{"formula": "ScFeO3", "sg": "Amm2", "case": "with the lattice vectors of TiFeO3", "xc": "SevenNet-0 (machine-learned potential)", "min. optical phonon freq. at Γ (imag. as negative) [cm-1]": 137.0}
{"formula": "AlInGaBSb2As2", "sg": "Pm", "xc": "TASK", "remark": "doubtful: the gap is so narrow that the bands may be crossed or inverted", "theoretical Eg [eV]": 0.14}
{"formula": "ordered Mg0.4Hg0.4Zn0.2S", "sg": "R3m", "xc": "MACE-MPA-0 (machine-learned potential)", "volume per atom [Å³/atom]": 24.1}
{"formula": "LaTaN2O", "sg": "Ima2", "xc": "r2SCAN-L", "orientationally averaged effective hole mass (harmonic average) [mₑ]": 1.569}
{"formula": "TiMo7", "sg": "P4/mmm", "case": "-1% biaxial strain in the (001) plane", "xc": "DFT (PBEsol)", "min. optical phonon freq. at Γ (imag. as negative) [cm-1]": 158.8}
{"formula": "CaAuAgGe2", "sg": "I-4m2", "xc": "PET-OMat-S (machine-learned potential)", "E_form [eV/atom]": -0.39}
{"formula": "L12 titanium trialuminide", "xc": "PBEsol+DMFT", "largest long-lived d-shell local moment in the paramagnetic state [μB]": 0.152, "instantaneous d-shell moment (maximum over sites) [μB]": 1.655, "m*/m_band": 1.127}
{"formula": "cubic BaNbO3", "xc": "hybrid DFT (HSE06)", "density of states within about 0.4 eV of the Fermi energy [states/eV per atom]": 0.217}
{"formula": "Ba2OsBiO6", "sg": "R-3", "case": "+1.5% uniaxial strain along [1-100]", "xc": "DFT (LDA)", "remark": "not the ground state", "highest spin moment of any atom [μB]": 1.782}
{"formula": "BaPtTeO6", "sg": "P312", "xc": "PET-OMat-S (machine-learned potential)", "K0 [GPa]": 92}
{"formula": "ordered HfMoS0.5Se2.5Te", "sg": "Pm", "xc": "MS-B86bl", "remark": "doubtful: it includes the strain energy of another functional's geometry", "mixing enthalpy with respect to Pm Mo4SSe5Te2 and Pm Hf4SSe5Te2 [meV/atom]": 83.89}
{"formula": "LiAgGa2Te4", "sg": "I-4", "xc": "PET-OMat-S (machine-learned potential)", "min. optical phonon freq. at Γ (imag. as negative) [cm-1]": 36.58}
{"formula": "Ir5Ni", "sg": "P4/mmm", "case": "+1% biaxial strain parallel to (110)", "xc": "DFT (r2SCAN)", "a [angstrom]": 2.712, "length of lattice vector c [angstrom]": 11.24, "crystal density [g cm⁻³]": 20.49, "mean nearest-neighbour (NN) spacing [angstrom]": 2.645, "shortest bond length from Ni to its first coordination sphere [angstrom]": 2.590, "longest Ni bond length in the first coordination shell [angstrom]": 2.712}
{"formula": "IrPt2Cu", "sg": "Pmmm", "xc": "PET-OMat-S (machine-learned potential)", "E_form [eV/atom]": 0.00}
{"formula": "Pt2Cu2AsPS4", "sg": "Cm", "xc": "HISS", "remark": "doubtful", "theoretical Eg [eV]": 1.12}
{"formula": "LaHgPO", "sg": "P4/nmm", "xc": "hybrid DFT (HSE06)", "elastic tensor component C13 [GPa]": 43.72, "elastic tensor component C33 [GPa]": 87.45, "elastic tensor component C44 [GPa]": 18.68, "Poisson's ratio (Voigt–Reuss–Hill average)": 0.309, "polycrystalline longitudinal elastic wave velocity vl [km/s]": 3.768, "shear sound speed (polycrystalline) [km/s]": 1.980}
{"formula": "Tl2ZrCl4IBr", "sg": "Cm", "xc": "DFT (r2SCAN)", "volume per atom [Å³/atom]": 32.2}
{"formula": "Sc2SSe2", "sg": "Immm", "xc": "PET-OMAD-S (machine-learned potential)", "volume per atom [Å³/atom]": 22.2}
{"formula": "Cs2NaGaBr6", "sg": "Fm-3m", "case": "with the lattice vectors of Cs2NaInBr6", "xc": "DD-r2SCANH", "theoretical Eg [eV]": 4.16}
{"formula": "W3V", "sg": "Fm-3m", "xc": "PBEsol+DMFT", "largest long-lived d-shell local moment in the paramagnetic state [μB]": 0.090, "instantaneous d-shell moment (maximum over sites) [μB]": 1.784, "m*/m_band": 1.062}
{"formula": "Ta5Ni", "sg": "C2/m", "xc": "DFT (PBEsol)", "remark": "without LO-TO splitting", "maximum zone-center phonon frequency (no LO-TO splitting) [cm-1]": 187}
{"formula": "stannite Cu2CdSnTe4", "case": "uniaxial strain ε = +1.5% along [100]", "xc": "DFT (PBEsol)", "volume per atom [Å³/atom]": 29.5}
{"formula": "Cu2SiSe3", "sg": "Cmc2_1", "xc": "DFT (r2SCAN)", "volume per atom [Å³/atom]": 20.7}
{"formula": "Cu2CdGeS2Se2", "sg": "C2", "xc": "DFT (PBEsol)", "volume per atom [Å³/atom]": 20.9}
{"formula": "TaIr2In", "sg": "Fm-3m", "xc": "hybrid DFT (HSE06)", "E_form [eV/atom]": -0.33}
{"formula": "MgGa2SnAs4", "sg": "I-42m", "xc": "TM", "E_form [eV/atom]": -0.28}
{"formula": "CuAl3N2S2", "sg": "P-4m2", "xc": "MACE-MPA-0 (machine-learned potential)", "elastic tensor component C44 [GPa]": 59.12, "Poisson's ratio (Voigt–Reuss–Hill average)": 0.321, "polycrystalline longitudinal elastic wave velocity vl [km/s]": 7.467, "shear sound speed (polycrystalline) [km/s]": 3.834, "Debye temperature from elastic wave velocities [K]": 527.0}
{"formula": "Lu3Zr", "sg": "Pm-3m", "case": "on the lattice of Sc3Zr", "xc": "MACE-MPA-0 (machine-learned potential)", "min. optical phonon freq. at Γ (imag. as negative) [cm-1]": 66.68}
{"formula": "Hg4CdTe5", "sg": "I-4m2", "xc": "DFT (LDA)", "E_form [eV/atom]": -0.15}
{"formula": "zincblende cadmium selenide", "sg": "F-43m", "xc": "SevenNet-l3i5 (machine-learned potential)", "remark": "without LO-TO splitting", "maximum zone-center phonon frequency (no LO-TO splitting) [cm-1]": 162, "experiment": "zone-centre TO phonon 169 cm⁻¹ (zincblende, 300 K)"}
{"formula": "BeZn3S4", "sg": "I-42m", "xc": "DFT (LDA)", "remark": "doubtful: it includes the strain energy of another functional's geometry", "E_form [eV/atom]": -0.95}
{"formula": "LaPtBi2", "sg": "P4/nmm", "xc": "DFT (r2SCAN)", "crystal density [g cm⁻³]": 11.27, "mean nearest-neighbour (NN) spacing [angstrom]": 3.068, "a [angstrom]": 4.749, "length of lattice vector c [angstrom]": 9.825, "⟨dNN⟩ (Pt site, 4-fold coordination) [angstrom]": 2.817}